Simulation summary

the reaction Mo(PhMe)2(g) + 14 O2(g) → Mo(s) + 14 CO2(g) + 8 H2(g) by rev-vdW-DF2 (remark: this method missed its lab check, putting depositions too far uphill) => ZPE-uncorrected reaction energy (electronic energies only) -55.26 eV, Gibbs free energy change at 200 °C for gaseous reactants and products each at 1 bar -60.04 eV, Gibbs free energy change at 300 °C for gaseous reactants and products each at 1 bar -60.83 eV, Gibbs free energy change at 400 °C for gaseous reactants and products each at 1 bar -61.64 eV